Computed values

## cubic Sc2O3 (Ia-3), interstitial Au
DFT (r2SCAN) results
remark: the spin is unsure; a lower state may be missing
unpaired electron number in the q = +5 state: 0.0
unpaired electron number in the q = +4 state: 1
unpaired electron number in the q = +2 state: 1
unpaired electron number in the q = +1 state: 0.0
unpaired electron number in the q = -1 state: 0.0
on-site magnetic moment of Au in the +4 charge state, integrated over the PAW sphere: 0.29 μB

## rhombohedral BaTiO$_{3}$, O-site As
DFT (r2SCAN) results
unpaired electron number in the q = +7 state: 0.0